formula & space group & functional & formation energy [eV per atom] & expt. \\
\hline
B1 AgBr & - & PBE & -0.32 & formation enthalpy -100 kJ/mol (298 K) \\
orthorhombic Sb2Se3 & Pnma & r2SCAN+rVV10, corrected for spin-orbit coupling & -0.28 & formation enthalpy -30.5 kcal/mol (298 K, high-temperature calorimetry) \\
YCo$_{3}$B$_{2}$ & P6/mmm & revTPSS & -0.52 & - \\
perovskite NaMnF$_{3}$ & - & RPBE & -2.49 & - \\